At the r2SCAN+D3(BJ) level, I_Te (6-fold site) in Bi2Te3-type indium(III) telluride (1 in every 21 substituted) shows a substitution energy E_sub of -0.97 eV.
At the r2SCAN+D3(BJ) level, P substituting for Se in BeSe in P4/nmm (1 in 16) shows a substitution energy E_sub of 2.53 eV.
At the DFT-HSE06 level, As_P (next to 4 Cu and 3 Zr) in triclinic Zr2Cu2P3 in P-1, No. 2 (1 in every 12 substituted) shows a substitution energy E_sub of 0.53 eV.
According to TM, Te_Se in rhombohedral Pd2Se3 in R-3c, No. 167 (1 in every 24 substituted) (remark: doubtful: it includes the strain energy of another functional's geometry) has a substitution energy E_sub of 0.01 eV.
At the vdW-DF2 level, N_C in tetragonal Sc4CSn2 in I4/mmm, No. 139 (1 in every 5 substituted) (remark: doubtful: it includes the strain energy of another functional's geometry) shows a substitution energy E_sub of -1.76 eV.
According to DFT-PBEsol, Ru substituting for Fe (14-fold site) in NbV4Fe5 in P4/mmm (1 in 20) has a substitution energy E_sub of -0.07 eV.
According to r2SCAN+D3(BJ), Mo substituting for W (next to 6 S) in NbW3S6Se2 in Imm2 (1 in 6) has a substitution energy E_sub of -0.21 eV.
According to TM, P_Se (5-fold site) in orthorhombic BaSe3 (barium triselenide) in Cmcm, No. 63 (1 in every 24 substituted) (remark: doubtful: it includes the strain energy of another functional's geometry) has a substitution energy E_sub of 1.67 eV.